Simulation summary

| crystal | space group | theory | result |
|---|---|---|---|
| Li16Nb2ON8 | R-3 | r²SCAN | electron effective mass for density of states calculations 2.7 m₀; electron effective density of states (Nc) at 300 K 1.1e+20 cm^-3; E_CB2 − E_CB1 0.19 eV; mh 4.4 m₀; effective hole mass for density of states calculations 12 m₀; valence-band effective DOS at 300 K 1.1e+21 cm^-3 |
| Sr2RhAs2 | C2/m | r2SCAN+rVV10 | imaginary part of the interband dielectric function at 0.5 eV 31; imaginary part of the interband dielectric function at 0.75 eV 20; imaginary part of the interband dielectric function at 1 eV 15; imaginary part of the interband dielectric function at 1.25 eV 14; imaginary part of the interband dielectric function at 1.5 eV 8.4; imaginary part of the interband dielectric function at 2 eV 6.7 |